Calculated properties

Calculations on KTlCu2Cl4 [I222] with PET-OMat-S (machine-learned potential) yield a volume of 28.7 Å3/atom.
With PET-OMat-S (machine-learned potential), we obtain for intermetallic CrMo2Co5 [Cmmm] a volume of 11.7 Å3/atom.
With PBEsol, we obtain for Ba2Pb2TaNb3O12 [I4mm] a volume of 13.3 Å3/atom.
Calculations on TaWS4 (tantalum tungsten sulfide) [Pmma] with LDA yield a volume of 17.6 Å3/atom.
With EAM (force field), we obtain for Ta8Pt [Fmmm] a volume of 17.9 Å3/atom.
With PBEsol, we obtain for intermetallic Ta10CoIr [C2/m] (remark: doubtful: it relaxed to a cell whose proportions differ from the given one's by over 8%) a volume of 16.7 Å3/atom.
Calculations on melilite-type Ba2CuGe2O7 with HSE06 yield a volume of 16.4 Å3/atom.
Calculations on intermetallic Pd8Cu2In [C2/m] with PET-OMat-S (machine-learned potential) yield a volume of 15.1 Å3/atom.
Calculations on Sr2Ni2Sb2N [P-1] with MACE-MPA-0 (machine-learned potential) yield a volume of 21.7 Å3/atom.
Calculations on Ba2Zn4Si3GeO14 [Pm] with PBEsol yield a volume of 14.3 Å3/atom.
Calculations on Sr2TeH2 [C2/m] with r2SCAN yield a volume of 22.7 Å3/atom.
With PET-OMat-S (machine-learned potential), we obtain for CaMgLa4S6 (calcium magnesium lanthanum sulfide) [P2/m] a volume of 23.9 Å3/atom.
With HSE06, we obtain for Ag2HgSiSe2Te2 [C2] a volume of 28.9 Å3/atom.
Calculations on SrHfO3 (strontium hafnium oxide) [Cmcm] with r2SCAN (remark: doubtful: two programs disagree under PBEsol) yield a volume of 20.9 Å3/atom.
With PBEsol, we obtain for RbAgF2 (rubidium silver fluoride) [R-3m] a volume of 24.9 Å3/atom.
Calculations on Rb2Mg2BiAs (rubidium magnesium bismuth arsenide) [Imma] with PBEsol yield a volume of 31.9 Å3/atom.
Calculations on Ba3Sr2Pd [Immm] with PBEsol yield a volume of 49.1 Å3/atom.
Calculations on intermetallic Ta2Al [I4/mcm] with PET-MAD-S 1.6 (machine-learned potential) yield a volume of 17.0 Å3/atom.
Calculations on Li2YLuPt2Ge2 [P-4m2] with PET-OMAD-S (machine-learned potential) yield a volume of 16.6 Å3/atom.
Calculations on Co4PdNi3 [C2/m] with r2SCAN yield a volume of 11.3 Å3/atom.
With PET-OMat-S (machine-learned potential), we obtain for intermetallic TaNbCr2Mo8 [C2/m] a volume of 15.5 Å3/atom.
Calculations on RuCu8 [I4/mmm] with HSE06 yield a volume of 12.2 Å3/atom.
Calculations on intermetallic Nb5VCoRh [Pmm2] with r2SCAN yield a volume of 16.0 Å3/atom.
Calculations on intermetallic Ni6Co5Pt [Pm] with r2SCAN yield a volume of 11.1 Å3/atom.
With r2SCAN, we obtain for intermetallic Ga2Sn2Bi [I4/mmm] a volume of 25.1 Å3/atom.
Calculations on HfZrNiSi3 [Pm] with PBEsol yield a volume of 15.7 Å3/atom.
With r²SCAN+rVV10, we obtain for W3Se2 (tungsten selenide) [I4/mmm] a volume of 18.0 Å3/atom.
With MACE-MPA-0 (machine-learned potential), we obtain for Mg2CdZnO4 (magnesium cadmium zinc oxide) [Cm] a volume of 13.3 Å3/atom.
Calculations on Co2VSi2 (cobalt vanadium silicide) [I4/mmm] with PBEsol yield a volume of 12.0 Å3/atom.
Calculations on Li8SnGeO8 [Amm2] with rigid-ion Morse (force field) yield a volume of 10.2 Å3/atom.
Calculations on Sc4BBrCl4 [C2/m] with PBEsol yield a volume of 20.7 Å3/atom.
With r2SCAN, we obtain for intermetallic MgAgBi [F-43m] a volume of 24.8 Å3/atom.